First-principles data

Formula & Space group & System & observed & Theory & Remark & Result \\
\hline
Li2O & Pnma & - & - & PBEsol+D3(BJ) & doubtful & hole mass (harmonic mean over directions) 1.496 m_e \\
Cd$_2$InBiO$_6$ & R3 & - & - & rMGGAC & - & hole mass (harmonic mean over directions) 2.253 m_e \\
C$_6$Br$_6$ & P2$_1$/c & - & - & optB88-vdW & - & hole mass (harmonic mean over directions) 2.291 m_e \\
Hg$_3$PI$_3$ & Pm & at the lattice parameters of Hg$_3$AsI$_3$ & - & r2SCAN meta-GGA & - & hole mass (harmonic mean over directions) 0.500 m_e; shear modulus (Hill average) 6.45 GPa; Young's modulus (Hill average) 16.84 GPa; Poisson's ratio (Hill average) 0.306; longitudinal speed of sound in a polycrystal 1.900 km/s \\
CSe$_2$ (carbon diselenide) & Pa$\bar{3}$ & - & - & DFT-LDA & - & hole mass (harmonic mean over directions) 0.860 m_e \\
C$_3$H$_9$In & P4$_2$/n & under an applied pressure of 3 GPa & - & rVV10 & doubtful & hole mass (harmonic mean over directions) 1.345 m_e \\
perovskite potassium tantalum oxide & - & - & - & rev-vdW-DF2 & doubtful & hole mass (harmonic mean over directions) 1.401 m_e \\
LiTlO & C2/m & - & - & DFT-LDA & - & hole mass (harmonic mean over directions) 0.695 m_e \\
AlN & F-43m & at 12 GPa & - & LAK & doubtful & hole mass (harmonic mean over directions) 0.736 m_e \\
ordered AlSe$_{0.5}$S$_{0.5}$ & - & ultrathin sheet & - & r2SCAN meta-GGA & - & hole mass (harmonic mean over directions) 2.623 m_e \\
Pb$_3$HfTiMnO$_9$ & P3m1 & - & - & mBJ & - & hole mass (harmonic mean over directions) 0.555 m_e; largest spin moment on one atom 2.521 μB \\
Sn3As4 & P-43m & - & - & DFT-LDA & - & hole mass (harmonic mean over directions) 0.351 m_e \\
KAu$_2$AsO$_4$ & I222 & - & - & r2SCAN meta-GGA & - & hole mass (harmonic mean over directions) 0.809 m_e; shear modulus (Hill average) 6.68 GPa; Young's modulus (Hill average) 18.82 GPa; Poisson's ratio (Hill average) 0.407; longitudinal speed of sound in a polycrystal 2.491 km/s \\
InGaS$_2$Se & Cmc2$_1$ & - & - & rev-vdW-DF2 & - & hole mass (harmonic mean over directions) 0.756 m_e; median energy of the optical transitions 4.811 eV \\
CsCl-type caesium bromide & Pm$\bar{3}$m & -0.8% (110) biaxial strain & - & r2SCAN meta-GGA & doubtful & hole mass (harmonic mean over directions) 1.209 m_e \\
NaCN (sodium cyanide) & R3m & - & - & r2SCAN meta-GGA & doubtful & hole mass (harmonic mean over directions) 5.364 m_e \\
ZnO (zinc(II) oxide) & P3m1 & - & ZnO (wurtzite, P63mc): hole mass 0.59 m_e & mBJ & - & hole mass (harmonic mean over directions) 1.050 m_e; median energy of the optical transitions 11.23 eV \\
C7H4F2Se & P21/m & - & - & r2SCAN+D4 & doubtful & hole mass (harmonic mean over directions) 7.104 m_e \\
ordered Ba$_{0.5}$Sr$_{0.5}$PbZnN$_2$ & Amm2 & - & - & TM & - & hole mass (harmonic mean over directions) 0.278 m_e \\
C$_4$H$_4$GaI$_3$N$_2$ & P$\bar{1}$ & - & - & rVV10 & doubtful & hole mass (harmonic mean over directions) 1.682 m_e \\
Cr$_3$MnO$_8$ & Cm & - & - & HSE06 hybrid DFT & - & hole mass (harmonic mean over directions) 0.640 m_e; largest spin moment on one atom 2.743 μB \\
RbCl2 & I4/mmm & +3% biaxial strain in the (110) plane & - & HISS & doubtful & hole mass (harmonic mean over directions) 1.853 m_e \\
C10H12N4O5S & P1 & - & - & HSE06+D3 & doubtful & hole mass (harmonic mean over directions) 5.521 m_e \\
C$_8$H$_6$N$_2$O$_2$S$_4$ & P$\bar{1}$ & - & - & r2SCAN+D3(BJ) & - & hole mass (harmonic mean over directions) 0.830 m_e \\